Crystal; Space group; Method; Remark; Result
orthorhombic Pt₂HfSi; Cmcm; r²SCAN; -; "mass density 15.59 g/cc; decomposition energy ΔEd (compound minus competing phases) 12 meV atom⁻¹; crystal binding energy relative to isolated atoms 6.69 eV atom⁻¹; Fermi-level density of states 0.34 per eV per atom"
Im3̄m K(110) on top of P6₃/mmc Ru(101̄0); -; r2SCAN+rVV10; -; "separation work 1.36 J m-2; shortest interatomic distance across the interface 3.28 Å; CPD -2.48 eV"
I4/mmm In(110) on top of Fm3̄m PtSn₂(111); -; r2SCAN+rVV10; -; "separation work 1.07 J m-2; shortest interatomic distance across the interface 2.88 Å; CPD -0.196 eV"
R3̄m Y₂C(101̄4)/I4̄2d CdSnAs₂(110) stack; -; r2SCAN+rVV10 with HSE06 band edges; this method failed a lab check: a barrier's change between two metals on one substrate; "n-type barrier height -0.392 eV; p-type barrier height 0.584 eV"
P6/mmm YGa2(11-20) on P-3m1 Ge2As2Te5(0001); -; r2SCAN+rVV10; this method failed a lab check: work of separation; separation work 0.939 J m-2
vertical SnSe₂/ZrNCl heterostructure of monolayers; -; r2SCAN+rVV10 with HSE06 band edges; -; conduction band offset ΔEc (positive if lower in ZrNCl) -0.529 eV
Cmcm ZrSi(010) on top of P3̄m1 CaCd₂P₂(0001); -; r2SCAN+rVV10; this method failed a lab check: work of separation; separation work 1.11 J m-2
Fm3̄m Cu(100) on top of I4/mcm Mo₂B(001), lattice match 3; -; r2SCAN+rVV10; -; "separation work 3.92 J m-2; shortest interatomic distance across the interface 2.54 Å; CPD -0.445 eV"